formula; symmetry; case; functional; remark; mean Fermi velocity v_F [×10⁵ m/s]
orthorhombic CuSe; -; r2SCAN structure, axes a < b < c; DFT (PBEsol); -; 5.10
Lu2Ni12P7; P-6; r2SCAN structure; LAK; -; 2.15
hexagonal LaIr3B2; P6/mmm; r2SCAN structure; HSE06 hybrid DFT; -; 6.27
L12 ZrRh3; Pm-3m; r2SCAN structure; LAK; -; 5.75
cubic Sr2Rh; Fm-3m; r2SCAN structure; r2SCAN with spin–orbit coupling; the lattice has imaginary phonons at 295 K in one or more functionals; 3.64
cubic LaB6; Pm-3m; r2SCAN structure; DFT (PBEsol); -; 9.78
orthorhombic Y2Ir3Ge5; Ibam; r2SCAN structure, axes c < a < b; LAK; -; 4.09
Lu7Te; Cmcm; r2SCAN structure, axes a < b < c; r2SCAN with spin–orbit coupling; a lower, magnetic state may exist; 2.25
bcc W; -; r2SCAN structure; DFT (PBEsol); -; 9.68
LaAu; Pnma; r2SCAN structure, axes b < c < a; HSE06 hybrid DFT; -; 4.54
trigonal PtBi2; P31m; r2SCAN structure; LAK; without dispersion, so weakly bound layers or chains may lie too far apart; 6.36
tetragonal LaRh2P2; P4/nmm; r2SCAN structure; r2SCAN meta-GGA; -; 4.13